{"formula": "reaction Ir(C2H4)2(Cp)* + O* → Ir(cyclo[CCHCHCHCH])(C2H4)2* + OH* on Ir(100)", "xc": "harmonic transition-state theory on RPBE//rev-vdW-DF2", "remark": "a lower minimum lies just before the saddle; DFT didn't follow the whole path", "common logarithm of the rate constant of the forward reaction in s⁻¹ per site, at 200 °C and unit coverages": 9.8, "common logarithm of the rate constant of the forward reaction in s⁻¹ per site, at 300 °C and unit coverages": 10.2, "common logarithm of the rate constant of the forward reaction in s⁻¹ per site, at 400 °C and unit coverages": 10.5}
{"formula": "SiH3CH3* → CH3* + SiH3* over CoSi(100) terminated by Co and Si, PF3 precoverage 4.3 nm⁻²", "case": "in-plane cell area 1.17 nm²", "xc": "harmonic transition-state theory on rev-vdW-DF2", "remark": "this method missed its lab check on clean surfaces' barriers", "log₁₀ of the forward rate constant k_f (s⁻¹) at 200 °C": -2.2, "log₁₀ of the forward rate constant k_f (s⁻¹) at 300 °C": 0.3, "log₁₀ of the forward rate constant k_f (s⁻¹) at 400 °C": 2.1, "log10(k_rev/s⁻¹) at 300 °C, per site at unit coverages": 1.6, "log10 of the reactive sticking probability at 300 °C, assuming no blocking by the layer": -7.0}
{"formula": "surface reaction CH3CHC_ads → CH2CHC_ads + H_ads on single-crystal Pt(111)", "xc": "harmonic transition-state theory on r²SCAN+rVV10//rev-vdW-DF2", "remark": "the same calculation in rev-vdW-DF2 missed its lab check on barriers", "log₁₀ of the forward rate constant k_f (s⁻¹) at 200 °C": 3.4, "log₁₀ of the forward rate constant k_f (s⁻¹) at 300 °C": 5.1, "log₁₀ of the forward rate constant k_f (s⁻¹) at 400 °C": 6.3, "log10(k_rev/s⁻¹) at 300 °C, per site at unit coverages": 4.7}
{"formula": "reaction Al(CH3CH(CH2)CH3)(CH3O)* → Al(CH3CH(CH2)CH3)* + CH3O* on Al-terminated D023-ZrAl3(110)", "xc": "harmonic transition-state theory on rev-vdW-DF2", "remark": "this method missed its lab check on barriers", "log₁₀ of the forward rate constant k_f (s⁻¹) at 200 °C": 6.0, "log₁₀ of the forward rate constant k_f (s⁻¹) at 300 °C": 7.1, "log₁₀ of the forward rate constant k_f (s⁻¹) at 400 °C": 7.9, "log10(k_rev/s⁻¹) at 300 °C, per site at unit coverages": 8.8}
{"formula": "splitting of SiI2N(CH3)2* into N(CH3)2* and SiI2* on the Mo5Si3(110) surface with silicon as the outermost layer", "xc": "harmonic transition-state theory on rev-vdW-DF2", "remark": "this method missed its lab check on barriers", "log₁₀ of the forward rate constant k_f (s⁻¹) at 200 °C": 8.6, "log₁₀ of the forward rate constant k_f (s⁻¹) at 300 °C": 9.5, "log₁₀ of the forward rate constant k_f (s⁻¹) at 400 °C": 10.1, "log10(k_rev/s⁻¹) at 300 °C, per site at unit coverages": 2.6}
{"formula": "reaction SiH3CH3* → CH3* + SiH3* on Ni/Si-terminated NiSi(111) precovered with 1.9 (EtCp) per nm²", "case": "in-plane cell area 1.54 nm²", "xc": "harmonic transition-state theory on RPBE//rev-vdW-DF2", "remark": "only an estimate, as no saddle converged; the reactant is unbound in this method, so this means little", "log₁₀ of the forward rate constant k_f (s⁻¹) at 200 °C": 0.1, "log₁₀ of the forward rate constant k_f (s⁻¹) at 300 °C": 2.1, "log₁₀ of the forward rate constant k_f (s⁻¹) at 400 °C": 3.5}
{"formula": "the reaction N2H4* → NH2NH* + H* on Rh(211) precovered with 1.7 (MeCp) per nm²", "case": "1.78 nm² cell", "xc": "harmonic transition-state theory on r²SCAN+rVV10//rev-vdW-DF2", "remark": "the same calculation in rev-vdW-DF2 missed its lab check on clean surfaces' barriers; the layer has a lower arrangement that the search missed; the slab's lower magnetic state isn't used", "log₁₀ of the forward rate constant k_f (s⁻¹) at 200 °C": 7.8, "log₁₀ of the forward rate constant k_f (s⁻¹) at 300 °C": 8.8, "log₁₀ of the forward rate constant k_f (s⁻¹) at 400 °C": 9.5, "log10(k_rev/s⁻¹) at 300 °C, per site at unit coverages": 2.7}
{"formula": "the reaction N2H4* → NH2NH* + H* on Ru(10-15) precovered with 1.8 acac per nm²", "case": "1.69 nm² cell, acac: acetylacetonate", "xc": "harmonic transition-state theory on optB88-vdW//rev-vdW-DF2", "remark": "the same calculation in rev-vdW-DF2 missed its lab check on clean surfaces' barriers", "log₁₀ of the forward rate constant k_f (s⁻¹) at 200 °C": 5.3, "log₁₀ of the forward rate constant k_f (s⁻¹) at 300 °C": 6.6, "log₁₀ of the forward rate constant k_f (s⁻¹) at 400 °C": 7.6, "log10(k_rev/s⁻¹) at 300 °C, per site at unit coverages": 4.8}
{"formula": "the reaction SiH3N(CH3)2* → N(CH3)2* + SiH3* on Si-terminated tetragonal MoSi2(112) precovered with 14.5 F per nm²", "case": "1.24 nm² cell", "xc": "harmonic transition-state theory on optB88-vdW//rev-vdW-DF2", "remark": "the same calculation in rev-vdW-DF2 missed its lab check on clean surfaces' barriers; the surface itself rearranges; the layer has a lower arrangement that the search missed; the barrier may be too high, as the path starts above the reactants' lowest state; the layer rearranges into a higher form than its reference, and a lower one may exist; may include a further rebuilding of the surface; may be too fast, as any rise to the separated fragments isn't counted", "log₁₀ of the forward rate constant k_f (s⁻¹) at 200 °C": -19.4, "log₁₀ of the forward rate constant k_f (s⁻¹) at 300 °C": -14.1, "log₁₀ of the forward rate constant k_f (s⁻¹) at 400 °C": -10.3}
{"formula": "reaction ZrBr4* + SiCl3* → ZrBr3* + SiBrCl3* on ZrSi2(021) with Si termination (axis convention c < a < b)", "xc": "harmonic transition-state theory on RPBE//rev-vdW-DF2", "remark": "close to its periodic image, so may depend on the cell's size; only an estimate, as no saddle converged; further bonds break past the saddle", "common logarithm of the rate constant of the forward reaction in s⁻¹ per site, at 200 °C and unit coverages": -4.6, "common logarithm of the rate constant of the forward reaction in s⁻¹ per site, at 300 °C and unit coverages": -1.6, "common logarithm of the rate constant of the forward reaction in s⁻¹ per site, at 400 °C and unit coverages": 0.5, "log10(k_rev/s⁻¹) at 300 °C, per site at unit coverages": 2.6}
{"formula": "reaction Cu(hfac)(cod)* → Cu(hfac)* + cod* on Al-terminated θ-CuAl2(001) precovered with 13.7 H per nm²", "case": "1.83 nm² cell, cod: 1,5-cyclooctadiene, hfac: hexafluoroacetylacetonate", "xc": "harmonic transition-state theory on r²SCAN+rVV10//rev-vdW-DF2", "remark": "the same calculation in rev-vdW-DF2 missed its lab check on clean surfaces' barriers; the surface itself rearranges; the layer rearranges into a higher form than its reference, and a lower one may exist; an adsorbed state may be short-lived; it may split as it lands; the barrier may be too high, as the path starts above the reactants' lowest state; may include a further rebuilding of the surface; the path may rise further; only an estimate, as no saddle converged; may be too fast, as any rise to the separated fragments isn't counted; further bonds break past the saddle", "log₁₀ of the forward rate constant k_f (s⁻¹) at 200 °C": -1.2, "log₁₀ of the forward rate constant k_f (s⁻¹) at 300 °C": 1.2, "log₁₀ of the forward rate constant k_f (s⁻¹) at 400 °C": 3.0}
{"formula": "transfer of one hydrogen atom from (CH3)2NNH2* to the surface, leaving CH3N(CH2)NH2*, on Mo(110) initially covered with 2.3 EtCp groups/nm²", "case": "in-plane cell area 1.75 nm²", "xc": "harmonic transition-state theory on rev-vdW-DF2", "remark": "this method missed its lab check on clean surfaces' barriers; may be too fast, as any rise to the separated fragments isn't counted", "log₁₀ of the forward rate constant k_f (s⁻¹) at 200 °C": 5.4, "log₁₀ of the forward rate constant k_f (s⁻¹) at 300 °C": 6.6, "log₁₀ of the forward rate constant k_f (s⁻¹) at 400 °C": 7.4}
{"formula": "the reaction HI* → H* + I* on Si-terminated NbSi2(10-12) precovered with 7.8 F per nm²", "case": "1.53 nm² cell", "xc": "harmonic transition-state theory on r²SCAN+rVV10//rev-vdW-DF2", "remark": "the same calculation in rev-vdW-DF2 missed its lab check on clean surfaces' barriers; the surface itself rearranges; the layer rearranges into a lower form than its reference; the layer has a lower arrangement that the search missed; the barrier may be too high, as the path starts above the reactants' lowest state; counts from the reactant's rearranged layer; the top may be too high, as its layer is in a higher form than the reactant's", "log₁₀ of the forward rate constant k_f (s⁻¹) at 200 °C": 3.8, "log₁₀ of the forward rate constant k_f (s⁻¹) at 300 °C": 5.4, "log₁₀ of the forward rate constant k_f (s⁻¹) at 400 °C": 6.5}
{"formula": "the reaction Ti(N(CH3)2)2Cl2* + Si* → Ti(N(CH3)2)2Cl* + SiCl* on Si-terminated C54-TiSi2(111) precovered with 8.8 Si per nm²", "case": "1.82 nm² cell", "xc": "harmonic transition-state theory on rev-vdW-DF2", "remark": "this method missed its lab check on clean surfaces' barriers; the search may have missed a lower arrangement of the layer; the barrier may be too low, as DFT didn't follow the whole path; may be too fast, as any rise to the separated fragments isn't counted", "common logarithm of the rate constant of the forward reaction in s⁻¹ per site, at 200 °C and unit coverages": 8.5, "common logarithm of the rate constant of the forward reaction in s⁻¹ per site, at 300 °C and unit coverages": 8.9, "common logarithm of the rate constant of the forward reaction in s⁻¹ per site, at 400 °C and unit coverages": 9.2}
{"formula": "AlCl3* dissociation to AlCl2* and Cl* on the Al/Rh-terminated RhAl(110) surface with 15.8 preadsorbed Rh atoms per nm²", "case": "in-plane cell area 1.01 nm²", "xc": "harmonic transition-state theory on optB88-vdW//rev-vdW-DF2", "remark": "the same calculation in rev-vdW-DF2 missed its lab check on clean surfaces' barriers; an adsorbed state may be short-lived; may be too fast, as any rise to the separated fragments isn't counted", "log₁₀ of the forward rate constant k_f (s⁻¹) at 200 °C": 11.4, "log₁₀ of the forward rate constant k_f (s⁻¹) at 300 °C": 11.6, "log₁₀ of the forward rate constant k_f (s⁻¹) at 400 °C": 11.8}
{"formula": "the reaction SiFCH3* → CH3* + SiF* on Co/Si-terminated CoSi2(110)", "xc": "harmonic transition-state theory on r²SCAN+rVV10//rev-vdW-DF2", "remark": "the same calculation in rev-vdW-DF2 missed its lab check on barriers", "log₁₀ of the forward rate constant k_f (s⁻¹) at 200 °C": 2.3, "log₁₀ of the forward rate constant k_f (s⁻¹) at 300 °C": 4.0, "log₁₀ of the forward rate constant k_f (s⁻¹) at 400 °C": 5.3, "log10(k_rev/s⁻¹) at 300 °C, per site at unit coverages": 1.9}